Calculated properties

gas-phase dissociative ionization e⁻ + SiCpCl → SiCl + Cp⁺ + 2 e⁻ / B2GP-PLYP-D3(BJ)//ωB97X-D3(BJ) (remark: not checked against measurements) / thermochemical threshold energy at 0 K 11.41 eV
electron-induced heterolytic cleavage C2F3Br → CFBrCF⁺ + F⁻ with isomerization of the cation in the gas phase, parent molecule: bromotrifluoroethylene / CCSD(T)//ωB97X-D3(BJ) (remark: not checked against measurements; a ground state's spin is unsure) / thermochemical threshold energy at 0 K 11.59 eV
the gas-phase dissociative ionization e⁻ + COBr → CO + Br⁺ + 2 e⁻ / ωB97M-V//ωB97X-D3(BJ) (remark: not checked against measurements) / thermochemical threshold energy at 0 K 11.56 eV
gas-phase ion-pair formation e⁻ + GeMe3(NCO) → GeMe2(NCO)⁺ + CH3⁻ + e⁻ / ωB97M-V//ωB97X-D3(BJ) (remark: not checked against measurements) / thermochemical threshold energy at 0 K 10.16 eV
the gas-phase dissociative ionization e⁻ + Si(NH2)(NMe2)3 → Si(NMe2)3 + NH2⁺ + 2 e⁻ / PBE0-D3(BJ)//ωB97X-D3(BJ) (remark: not checked against measurements) / thermochemical threshold energy at 0 K 15.63 eV
gas-phase dissociative electron attachment e⁻ + MgCl(OiPr) → Mg(OiPr) + Cl⁻ / ωB97M-V//ωB97X-D3(BJ) (remark: not checked against measurements) / thermochemical threshold energy at 0 K 1.28 eV
the gas-phase ion-pair formation e⁻ + SnF4(PH3) → SnF3(PH3)⁺ + F⁻ + e⁻ / B2GP-PLYP-D3(BJ)//ωB97X-D3(BJ) (remark: not checked against measurements) / thermochemical threshold energy at 0 K 8.94 eV
e + FCO → O + CF+ + 2e (dissociative ionization, gas phase) / ωB97M-V//ωB97X-D3(BJ) (remark: not checked against measurements) / thermochemical threshold energy at 0 K 15.96 eV
gas-phase dissociative ionization e⁻ + Hf(SiH3)(OMe)3 → Hf(SiH3)(OMe)2⁺ + OCH3 + 2 e⁻ / r2SCAN-D4//ωB97X-D3(BJ) (remark: not checked against measurements) / thermochemical threshold energy at 0 K 11.29 eV
the gas-phase dissociative electron attachment e⁻ + SiMeF2 → SiF2⁻ + CH3 / r2SCAN-D4//ωB97X-D3(BJ) (remark: not checked against measurements) / thermochemical threshold energy at 0 K 1.44 eV
the gas-phase dissociative ionization e⁻ + InH3(OH2) → InH2(OH2) + H⁺ + 2 e⁻ / PBE0-D3(BJ)//ωB97X-D3(BJ) (remark: not checked against measurements) / thermochemical threshold energy at 0 K 16.62 eV
gas-phase dissociative electron attachment e⁻ + AlMe2(NSi2H6) → AlMe2⁻ + NSi2H6 / ωB97M-V//ωB97X-D3(BJ) (remark: not checked against measurements) / thermochemical threshold energy at 0 K 4.11 eV
the gas-phase ion-pair formation e⁻ + SiCl(NH2) → SiCl⁺ + NH2⁻ + e⁻ / r2SCAN-D4//ωB97X-D3(BJ) (remark: not checked against measurements) / thermochemical threshold energy at 0 K 11.27 eV
gas-phase electron-impact dissociative ionization SeCl(NCO) + e⁻ → Cl⁺ + Se(NCO) + 2e⁻ / r2SCAN-D4//ωB97X-D3(BJ) (remark: not checked against measurements) / thermochemical threshold energy at 0 K 15.54 eV
CO⁺ + RuI2 + 2e⁻ fragmentation channel of gas-phase RuI2(CO) under electron impact / r2SCAN-D4//ωB97X-D3(BJ) (remark: not checked against measurements) / thermochemical threshold energy at 0 K 15.80 eV
gas-phase reaction e + Sr(O2CH) → Sr⁺ + O2CH + 2e / PBE0-D3(BJ)//ωB97X-D3(BJ) (remark: not checked against measurements) / thermochemical threshold energy at 0 K 10.30 eV
gas-phase dissociative ionization e⁻ + InCl3(NMe3) → InCl2(NMe3) + Cl⁺ + 2 e⁻ / ωB97M-V//ωB97X-D3(BJ) (remark: not checked against measurements) / thermochemical threshold energy at 0 K 17.10 eV
the gas-phase dissociative ionization e⁻ + SbH2(OMe) → SbH(OMe) + H⁺ + 2 e⁻ / ωB97M-V//ωB97X-D3(BJ) (remark: not checked against measurements) / thermochemical threshold energy at 0 K 16.18 eV
gas-phase dissociative electron attachment e⁻ + PtHMe3 → PtHMe2 + CH3⁻ / ωB97M-V//ωB97X-D3(BJ) (remark: not checked against measurements) / thermochemical threshold energy at 0 K 1.73 eV
polar dissociation of an isolated Pb(OH)3 molecule to Pb(OH)2⁺ and OH⁻ by electron impact / B2GP-PLYP-D3(BJ)//ωB97X-D3(BJ) (remark: not checked against measurements) / thermochemical threshold energy at 0 K 8.63 eV
gas-phase dissociative ionization e⁻ + MoCl3(NCMe)2 → MoCl2(NCMe)2 + Cl⁺ + 2 e⁻, NCMe: acetonitrile / r2SCAN-D4//ωB97X-D3(BJ) (remark: not checked against measurements) / thermochemical threshold energy at 0 K 16.57 eV
the gas-phase dissociative ionization e⁻ + PHF2 → PHF⁺ + F + 2 e⁻ / B2GP-PLYP-D3(BJ)//ωB97X-D3(BJ) (remark: not checked against measurements) / thermochemical threshold energy at 0 K 14.48 eV
gas-phase dissociative electron attachment e⁻ + Si(allyl)(OMe)3 → Si(OMe)3 + allyl⁻ / r2SCAN-D4//ωB97X-D3(BJ) (remark: not checked against measurements) / thermochemical threshold energy at 0 K 2.70 eV
the gas-phase dissociative ionization e⁻ + ZrCpF → ZrF + Cp⁺ + 2 e⁻ / ωB97M-V//ωB97X-D3(BJ) (remark: not checked against measurements; a ground state's spin is unsure) / thermochemical threshold energy at 0 K 12.87 eV
the gas-phase dissociative electron attachment e⁻ + ZnCl2(PH3) → ZnCl(PH3)⁻ (as loosely held pieces) + Cl / r2SCAN-D4//ωB97X-D3(BJ) (remark: not checked against measurements) / thermochemical threshold energy at 0 K 2.61 eV
the gas-phase dissociative ionization e⁻ + PdH(acac) → PdH + acac⁺ (rearranged) + 2 e⁻, acac: acetylacetonato / PBE0-D3(BJ)//ωB97X-D3(BJ) (remark: not checked against measurements) / thermochemical threshold energy at 0 K 10.84 eV
gas-phase dissociative ionization e⁻ + n-C5H12 → nPr + C2H5⁺ + 2 e⁻, parent molecule: pentane / ωB97M-V//ωB97X-D3(BJ) / thermochemical threshold energy at 0 K 11.70 eV
gas-phase electron-impact dissociative ionization ClNO + e⁻ → Cl⁺ + NO + 2e⁻ / B2GP-PLYP-D3(BJ)//ωB97X-D3(BJ) (remark: not checked against measurements) / thermochemical threshold energy at 0 K 14.36 eV
gas-phase dissociative electron attachment e⁻ + AsCl2(SMe) → AsCl(SMe)⁻ + Cl / PBE0-D3(BJ)//ωB97X-D3(BJ) (remark: not checked against measurements) / thermochemical threshold energy at 0 K 1.44 eV
gas-phase dissociative ionization e⁻ + InMe(iPr) → In(iPr) + CH3⁺ + 2 e⁻ / PBE0-D3(BJ)//ωB97X-D3(BJ) (remark: not checked against measurements) / thermochemical threshold energy at 0 K 11.17 eV
gas-phase ion-pair formation e⁻ + SiEt(NMe2)3 → SiEt(NMe2)2⁺ + NMe2⁻ + e⁻ / ωB97M-V//ωB97X-D3(BJ) (remark: not checked against measurements) / thermochemical threshold energy at 0 K 8.76 eV
gas-phase DEA channel Si(SiH3)Cl + e⁻ → SiCl + SiH3⁻ / B2GP-PLYP-D3(BJ)//ωB97X-D3(BJ) (remark: not checked against measurements) / thermochemical threshold energy at 0 K 1.14 eV